DFT results

Formula & Space group & System & Method & Result \\
\hline
Heusler TaNi2Al & - & +1% biaxial strain in the (001) plane & v2-sregTM & density of states within about 0.2 eV of the Fermi level 0.575 states/eV per atom; mean Fermi velocity 3.567 10⁵ m/s \\
Co2Al2Si & No. 164 & -1% uniaxial strain along [0001] & HISS & density of states within about 0.2 eV of the Fermi level 0.392 states/eV per atom; energy relative to the unstrained cell 1.064 meV/atom; uniaxial stress, positive in tension -2.762 GPa \\
NbPd2 & No. 71 & -3% biaxial strain in the (100) plane & LAK & density of states within about 0.2 eV of the Fermi level 0.565 states/eV per atom; mean Fermi velocity 5.203 10⁵ m/s \\
aluminum (Al) & No. 63 & - & r2SCAN+SOC & density of states within about 0.2 eV of the Fermi level 0.378 states/eV per atom; mean Fermi velocity 13.23 10⁵ m/s \\
Ti2Pt2NiCuAl2 & No. 115 & -2% uniaxial strain along [001] & HSEsol & density of states within about 0.2 eV of the Fermi level 0.379 states/eV per atom; energy relative to the unstrained cell 0.830 meV/atom; uniaxial stress, positive in tension -0.601 GPa \\
TiPt6Pd & No. 123 & - & rMS-RPBEl & density of states within about 0.2 eV of the Fermi level 0.890 states/eV per atom \\
Mo3N & No. 182 & on the lattice of Ti3N & HSE06 hybrid DFT & density of states within about 0.2 eV of the Fermi level 0.538 states/eV per atom \\
Y3PdNiCuAl3 & P-6 & - & MS2 & density of states within about 0.2 eV of the Fermi level 0.725 states/eV per atom \\
Ir2TiGa & No. 225 & - & DFT-LDA & density of states within about 0.2 eV of the Fermi level 1.309 states/eV per atom; mean Fermi velocity 1.892 10⁵ m/s \\
SrPd2SiP & I4mm & on the lattice of SrPd2GeP & HSE06 hybrid DFT & density of states within about 0.2 eV of the Fermi level 0.337 states/eV per atom \\
V4InC2Sb & No. 187 & - & r2SCAN meta-GGA & density of states within about 0.2 eV of the Fermi level 0.689 states/eV per atom \\
Zn2Si & No. 164 & on the lattice of Zn2Ga & r2SCAN-L & density of states within about 0.2 eV of the Fermi level 0.324 states/eV per atom; mean Fermi velocity 11.21 10⁵ m/s \\